Computed values

r2SCAN meta-GGA predicts that an additional Tl atom in F-doped silica glass (SiOF) with 7% F (charge +1, mean over cells) (remark: the glass is a bond-switching model) has a Q_Bader(Tl) at the saddle point of the migration path of 0.87 e, a saddle-point net spin moment for migration of 0.0 Bohr magnetons, a distance from Tl to its nearest atom at the transition state of migration of 2.61 Å and a distortion energy of the amorphous matrix at the saddle point for migration of 0.75 eV.